Calculations on Sc$_{4}$Au$_{3}$In (space group R$\bar{3}$m) (biaxial ε$_{∥}$ = +2%, (10$\bar{1}$0) plane) with r2SCAN yield a volume per atom of 21 Å³ per atom.
Calculations on CsRbLi$_{4}$Cl$_{6}$ (space group C2/m) with PBEsol yield a frequency of the lowest Γ-point optical mode (negative values denote imaginary frequencies) of 36.95 cm⁻¹, a mean high-frequency relative permittivity of 2.769 and a directionally averaged long-wavelength refractive index of 1.664.
Calculations on BeZnHgTe3 (space group Cc) with DD-RSH-CAM+SOC yield a computed min. direct gap of 1.842 eV.
Calculations on PtAgGa$_{6}$ (space group P$\bar{6}$m2) with HSE06 yield a near-Fermi-level density of states (DOS, window half-width ≈ 0.2 eV) of 0.314 states/eV per atom.
Calculations on LiBiF4 (space group I41/amd) with LDA yield a computed min. direct gap of 4.671 eV.
With r2SCAN, we obtain for CuIn$_{3}$P$_{2}$Se$_{2}$ (space group P$\bar{4}$m2) a volume per atom of 25 Å³ per atom.
Calculations on YGaO2S (space group P4mm) with HSE06 yield a volume per atom of 15 Å³ per atom.
With PBEsol, we obtain for CuInNO (space group Pmc2$_{1}$) a frequency of the lowest Γ-point optical mode (negative values denote imaginary frequencies) of 60.45 cm⁻¹.
With r2SCAN, we obtain for ordered Sn$_{0.5}$Si$_{0.5}$O$_{2}$ (space group Cmmm) (remark: without LO-TO splitting) an ω$_{max}$(Γ) of 859 cm⁻¹.
Calculations on SnZr$_{2}$Se$_{3}$Te$_{3}$ (space group Cm) with rVV10 (remark: without LO-TO splitting) yield an ω$_{max}$(Γ) of 214 cm⁻¹.
Calculations on Mo$_{3}$Co (space group Pm$\bar{3}$n) (in the Mo$_{3}$Al lattice) with LDA yield a net magnetic moment μ of 0.3 μB per atom.
Calculations on Cu2TlBSe4 (space group I-4) with SevenNet-0 (machine-learned potential) yield a volume per atom of 22 Å³ per atom.
With SevenNet-l3i5+D3(BJ) (machine-learned potential), we obtain for LiH$_{2}$N (space group P$\bar{4}$2$_{1}$m) a frequency of the lowest Γ-point optical mode (negative values denote imaginary frequencies) of 204.3 cm⁻¹.
With PET-OMAD-S (machine-learned potential), we obtain for Sc$_{3}$SbTe$_{2}$ (space group Immm) a bulk modulus K of 69 GPa.
With TPSS, we obtain for cubic Na$_{3}$Sb (space group Fm$\bar{3}$m) (-1% [001] uniaxial strain) a strain-induced change in total energy of 0.236 meV per atom and a uniaxial stress (tension positive) of -0.116 GPa.
With Stillinger-Weber (force field), we obtain for CdHg$_{2}$S$_{2}$Se (space group Cmc2$_{1}$) a frequency of the lowest Γ-point optical mode (negative values denote imaginary frequencies) of 59.59 cm⁻¹.